DFT results

monoclinic InGaBAlAs<sub>4</sub> in Pm, #6 by PET-OMAD-S (machine-learned potential) -> volume 21.6 Å³/atom